Compound & Symmetry & Case & Functional & Remark & Result \\
\hline
NaMg$_{2}$InSe$_{4}$ & No. 121 & - & r2SCAN+rVV10 & - & calculated maximum gap around the Fermi energy 2.569 eV; calculated E$_{LUMO}$ − E$_{HOMO}$ 2.569 eV \\
Mg$_{2}$CdSe$_{3}$(010) slab & No. 9 & 12.7-Å-thick slab & DFT-HSE06 & - & IP 6.74 eV \\
SrAg$_{2}$InGa(010) slab & No. 44 & 6.7-Å-thick slab & DFT-HSE06 & doubtful: it includes the strain energy of another functional's geometry & surface formation energy 0.76 J/m² \\
Rh2Ni3 & Immm & (001) surface, 12.8 Å film & DFT-r2SCAN & - & work function φ 4.63 eV \\
Sc3PdGe3 & C2/m & (001) surface, 12.3 Å film & DFT-HSE06 & - & calculated band gap 0.00 eV \\
RbNiC$_{2}$N$_{2}$Cl & No. 139 & neutral chlorine antisite on the nitrogen site, periodic cell with 28 atoms & DFT-PBEsol & doubtful: the moment doesn't fit the electron count, so bands are partly filled on this k-mesh & net magnetic moment of the simulation cell (spin only) 2.111 μ_B; maximum spin magnetic moment on a single atom 1.361 μ_B \\
CsMg$_{3}$CdAs$_{3}$ & No. 25 & neutral magnesium antisite on the cadmium site, 32-atom cell, chemical potentials of the pure elements & DFT (LDA) & doubtful: it includes the strain energy of another functional's geometry & defect formation enthalpy ΔH$_{f}$ -0.82 eV \\
RuIr$_{3}$O$_{8}$ & No. 148 & - & PBEsol+DMFT & - & largest long-lived d-shell local moment in the paramagnetic state 0.397 μ_B; largest instantaneous d-shell moment m$_{inst}$ 1.508 μ_B \\
BiSb$_{2}$GaSe$_{6}$ & - & gallium-site cadmium in a sheet, 1/4 substitution & MACE-MPA-0 (machine-learned potential) & - & substitution energy 0.23 eV \\
ordered Cd$_{0.5}$Zn$_{0.5}$S & - & (110) film, approximately 10 Å in thickness, {21-30}-oriented in the parent hexagonal frame, tellurium in place of the outermost sulfur & DFT-HSE06 & - & calculated direct gap E$_{g}$,dir 2.282 eV \\
Ag$_{4}$CuIn & No. 123 & neutral copper vacancy, periodic cell with 24 atoms & optPBE-vdW & - & mean density of states in a window of roughly ±0.4 eV centred on E$_{F}$ 0.317 states/eV per atom \\
Ti$_{4}$CrAlN$_{2}$(11$\bar{2}$0) slab & No. 187 & 7.3-Å-thick slab & DFT-PBEsol & - & work function φ 3.30 eV \\
Ta$_{2}$W(11$\bar{2}$0) slab & No. 164 & 9.1-Å-thick slab & DFT-PBEsol & - & work function φ 4.78 eV \\
AuCu$_{4}$Sn & No. 216 & tin-site indium, 1/4 substitution & PET-OMAD-S (machine-learned potential) & - & substitution energy -0.16 eV \\
Cs$_{2}$SnHgBr$_{6}$ & No. 225 & neutral tin self-interstitial, periodic cell with 40 atoms & r2SCAN+D3(BJ) & doubtful: the moment doesn't fit the electron count, so bands are partly filled on this k-mesh & calculated E$_{LUMO}$ − E$_{HOMO}$ 0.000 eV \\
MoPdSe$_{4}$ & No. 14 & - & DFT-r2SCAN & doubtful: a missing or small moment may come from starting with too little spin, or none & theoretical density 7.304 g cm⁻³; nearest-neighbor distance averaged over all atoms 2.513 Å; unit cell dimension a 6.115 Å; lattice parameter b 6.196 Å; cell parameter along the c axis 6.219 Å; average nearest-neighbor distance around Mo (CN = 6) 2.511 Å \\